First-principles data

Calculations on NbMo2CrN2 [P4mm] (+1% biaxial strain in the (001) plane) with DFT-HSE06 (remark: doubtful) yield a magnetization M of 0.31 μB per atom.